Computed values

| formula | space group | case | theory | remark | result |
|---|---|---|---|---|---|
| reaction Rh(cod)(Cp)* → Rh(cod)* + (Cp)* on Rh(211) precovered with 11.2 H per nm² | - | 1.78 nm² cell, cod: 1,5-cyclooctadiene | harmonic transition-state theory on rev-vdW-DF2 | this method missed its lab check on clean surfaces' barriers; an adsorbate's ring lies on the surface, and has nearly left its metal; the barrier may be too high, as the path starts above the reactants' lowest state; may be too fast, as any rise to the separated fragments isn't counted | log10 of the forward rate constant in s⁻¹ at 200 °C 4.1; log10 of the forward rate constant in s⁻¹ at 300 °C 5.5; log10 of the forward rate constant in s⁻¹ at 400 °C 6.5 |
| titanium mononitride (TiN) | Fm3̄m, cubic | manganese on a titanium site at a coherent twin boundary on (111) passing through the cation plane | r²SCAN | - | magnetic moment of the manganese atom on the lattice site closest to the fault 3.78 Bohr magnetons; magnetic moment of the manganese atom at a site remote from the fault plane 3.86 Bohr magnetons |
| amorphous In-Ga-Zn oxide (In:Ga:Zn = 1:2:1) | - | O atom (bonded to 3 Ga at 1.82 to 1.98 Å), defect-free, quenched sample 8 | r2SCAN with semicore states | such values missed their lab check; a learned potential made the glass | ¹⁷O C_Q -2.77 MHz |
| the second transition state in the aqueous cleavage of the Si-N bond of Si(NHSiH3)F2-NHSiH3 (a cluster model of silicon nitride) by H3PO4 with H3O⁺ | - | 3 further explicit waters, etchant at 1 mol/L, its parts already together, associative path; at this point: Si-N breaks | B3LYP-D4/C-PCM | the vibrations don't confirm a saddle | r(Si–N_leaving) 3.260 Å; magnitude of the imaginary frequency ν‡ 18 1/cm |
| clean (0001) surface of cobalt | - | surface Co atom (bonded to 9 Co, and to Br of the adsorbate; level with the adsorbate-free surface's top heavy atom; one of 6 alike) beside intact adsorbed HfBr4, adsorption density 1.19 nm⁻² | r2SCAN ΔSCF on r2SCAN+rVV10 geometries | its lab check passed, but had no case like this; its calibration, in a metal, may not carry over; about the mean of a spin-split line | EB(Co 2p3/2) (EF = 0, calibrated to one experimental line) 778.24 eV |
| SiH₃SiHSiH₃_ad on the Si-terminated (112) facet of tetragonal WSi₂ in the presence of 9.6 preadsorbed silicon atoms per nm² | - | lateral cell area: 1.24 nm² | optB88-vdW//rev-vdW-DF2 | the same calculation in rev-vdW-DF2 missed its lab check on clean surfaces; the surface itself rearranges | reaction energy of formation from gaseous SiH₄ and gaseous H₂ -0.95 eV; E_ads − E_ads(clean surface), positive if weaker 0.21 eV |
| monoclinic ZrO2 | P21/c | Cl on O's site next to interstitial F, in its lowest form at each charge | HSE | not checked against measurements | formation energy change ΔE_form at the VBM for defect charge +2 and a -1.5% hydrostatic change in cell volume 310 meV; formation energy change ΔE_form at the VBM for defect charge +2 and a +1.5% hydrostatic change in cell volume -297 meV; ΔE_form (-2% biaxial strain, (001) plane, q = +2, EF at VBM) -49 meV; ΔE_form (+2% biaxial strain, (001) plane, q = +2, EF at VBM) -146 meV; strain-induced shift in formation energy for charge state q = +2 with EF at the valence band maximum, uniaxial stress along [100], ε = -1% 61 meV; strain-induced shift in formation energy for charge state q = +2 with EF at the valence band maximum, uniaxial stress along [100], ε = +1% -53 meV |
| surface reaction Ta(CH₃)₃(NH₃)Cl₂(a) → Ta(CH₃)₃(NH₂)Cl₂(a) + H(a) on the N termination of ε-TaN(101̄1) | - | - | harmonic transition-state theory on optB88-vdW//rev-vdW-DF2 | the same calculation in rev-vdW-DF2 missed its lab check on barriers; a bond is so stretched that an adsorbate may be little more than its pieces; a pose with a barely broken bond is lower; the barrier may be far too high, as the path may not begin at the reactant's lowest pose; only an estimate, as no saddle converged; further bonds break past the saddle | log10 of the reverse rate constant in s⁻¹ at 300 °C, per site at unit coverages -3.3 |
| alpha-cristobalite SiO₂ (101) surface carrying 4.9 × 10¹⁴ single silanols/cm² | - | band of the bend of OH bonded to Hf and Si (mixed with the Si-O stretch of OH bonded to Si; bend of OH bonded to Si; the higher in wavenumber of 2 such; 2 modes per cell) at the reacting site before the step Hf-O-H* + AlMe3 → Hf-O-AlMe2* + CH4 (earlier: HfCl4 binds at O-H and loses Cl as HCl, then H2O replaces the grafted group's Cl with OH, releasing HCl (three times)), A_cell = 1.6 nm² | GGA-PBEsol | such values missed their lab check in r2SCAN+rVV10 | harmonic freq. (intensity-weighted avg.) 975 1/cm |
| polar o-phase (Pca21) ZrO₂ (001) film with 6 layers of metal ions and vacuum on both sides | - | polar axis c, 1×2 cell, 2 OH⁻ on the positive face and 2 H⁺ on the negative face, co-doped with 1 La for Zr and 1 F for O per 53 Å² cell, dopants in the middle layers | LDA on r2SCAN+rVV10 geometries | not checked against measurements; includes a rearrangement of a face | solution energy of La taking up hexagonal La₂O₃ and HF and giving off monoclinic ZrO₂ and H₂O -1.280 eV per La |
| 4H-silicon carbide | - | vanadium-for-silicon substitution, lowest-energy structure taken separately for each charge | DD-r2SCAN | not checked against measurements | lowest principal elastic dipole moment at charge 0 (positive sign: defect expands the lattice) 3.3 eV; P2 (q = 0), elastic dipole tensor eigenvalue with P1 ≤ P2 ≤ P3 (positive for expansion) 5.5 eV; largest principal value of the elastic dipole tensor in charge state 0 (positive for lattice expansion) 8.0 eV |
| a rearranged form of bare C54-TiSi2(001), after adsorbing 0.6 S per nm² | - | 1.57 nm² cell | r2SCAN+rVV10 | a rebuilt layer, which a real surface needn't reach | average Bader charge on added S atoms bonded to 2 Si and 1 Ti -1.25 e; mean S-Ti bond length for added S bonded to 2 Si and 1 Ti 2.467 Å; mean r_S–Si for added S bound to 2 Si and 1 Ti 2.293 Å |